DFT results

* low-density non-crystalline InGaZnO₄ (mass density 5.24 g/cm³), O atom (bonded to 1 In, 1 Ga and 1 Zn; to 1 In, 1 Ga and 2 Zn without the defect; 2.72 Å from the defect) at an O vacancy (charge 0; the missing O was bonded to 2 In and 1 Zn; nearest metals In at 1.6 Å, In at 1.7 Å, Zn at 2.2 Å, Ga at 3.2 Å and Zn at 3.3 Å): DFT (r2SCAN) (remark: such values missed their lab check; a learned potential made the glass) electric quadrupole coupling constant C_Q of the O-17 nucleus 4.50 MHz, η (EFG) 0.80